DFT results

compound & case & functional & remark & transition level above valence band of amorphous In2O3 (+2/0) [eV] \\
\hline
O vacancy with Mg in place of Hf beside it near the interface of amorphous HfO2 on amorphous In2O3 & 0.6 Å into the a-In2O3 from interface 1 & DFT (r2SCAN) & one site in one model; the glass itself may hold the carrier; a nearby site is lower; a lower state of another sort isn't counted; involves a charge at which the stack's own anions bond to each other; the same calculation in HSE06 missed its lab check & 0.61 \\